| Compound | Space group | System | Functional | Remark | Result |
|---|---|---|---|---|---|
| gas-phase dissociation FeCpCl(CO) → FeCpCl + CO | - | - | B2GP-PLYP-D3(BJ)//ωB97X-D3(BJ) | not checked against measurements; a ground state's spin is unsure | energy required to break the bond at T = 0 K 0.32 eV |
| gas-phase reaction As(NMe2)3 → As(NMe2)2 + NMe2 | - | - | ωB97M-V//PBE0-D3(BJ) | not checked against measurements | DH_298 (bond dissociation enthalpy) 239.6 kJ mol⁻¹; Gibbs energy change on reaction at 298 K and 1 bar 177 kJ mol⁻¹; Gibbs energy change on reaction at 500 K and 1 bar 135 kJ mol⁻¹; Gibbs energy change on reaction at 700 K and 1 bar 94 kJ mol⁻¹ |
| InGaZnO₄ in a low-density amorphous state at 5.53 g/cm³ | - | Ga atom (bonded to 4 O; 3.05 Å from the defect) at an O vacancy (charge +2; the missing O was bonded to 3 Ga and 1 Zn; nearest metals Ga at 2.1 Å, Zn at 2.3 Å, Ga at 2.4 Å, Ga at 2.4 Å and Ga at 3.1 Å) | DFT-r2SCAN | such values missed their lab check; a learned potential made the glass | ⁷¹Ga quadrupolar coupling constant C_Q 15.1 MHz; EFG asymmetry parameter η 0.53 |
| amorphous RuO₂ film on Ru(0001) bearing 3.8 OH/nm² (model of the native oxide on Ru) | - | tricarbonyl(trimethylenemethane)ruthenium adsorbed on a full inhibitor layer of aniline (bound by aniline + OH* → C6H6N* + H2O; 3.8 per nm²), less one molecule per cell,, 1.57 nm² surface unit cell | transition-state theory on optB88-vdW//r2SCAN+rVV10 | not checked against measurements; its electronic state is in doubt; one patch of a glass that a learned potential made; with estimated vibrations | Arrhenius activation energy of molecular desorption at 250 °C 1.02 eV; log10(k_des/s⁻¹) for molecular desorption at 150 °C 5.4; log10(k_des/s⁻¹) for molecular desorption at 250 °C 7.7; log10(k_des/s⁻¹) for molecular desorption at 350 °C 9.3 |
| an adlayer of atomic N on Mo(111) | - | 1.2 nm² cell | rev-vdW-DF2 | the surface itself rearranges | integral formation energy per adsorbate at 20.8 nm⁻², referred to gaseous N₂ -0.71 eV |
| gas-phase dissociation Sn(tBu)(NMe2)⁺ → Sn(tBu) + NMe2⁺ | - | - | ωB97M-V//ωB97X-D3(BJ) | not checked against measurements; a ground state's spin is unsure; the ion is taken intact, though it has a lower isomer | energy change on dissociation at 0 K 4.44 eV |
| rutile tin(IV) oxide | #136 | W-on-Sn substitution (WSn), ground-state structure at each charge state q | DFT-r2SCAN | not checked against measurements | minimum principal component of the elastic dipole tensor, charge state +2, Fermi level at the valence band maximum (positive for expansion) -10.3 eV; middle of the three eigenvalues of the elastic dipole P, charge state q = +2, Fermi level pinned at the VBM, P > 0 for expansion -5.7 eV; largest elastic dipole eigenvalue at charge +2, Fermi energy at the valence-band maximum (positive if the lattice expands) 0.3 eV |
| gas-phase reaction MoO2Br2 + Si(NH2)(OSiH3)3 → MoO2(NH2)Br + SiBr(OSiH3)3 | - | second reactant: a molecular model of an amino group on oxide; surface modeled: silicon oxynitride | ωB97M-V//ωB97X-D3(BJ) | another of the model's groups binds in the highest saddle, which may lie too low | Eckart tunnelling factor κ at 100 °C for the highest TS 1; Eckart tunnelling factor κ at 200 °C for the highest TS 1; Eckart tunnelling factor κ at 300 °C for the highest TS 1; Eckart tunnelling factor κ at 400 °C for the highest TS 1 |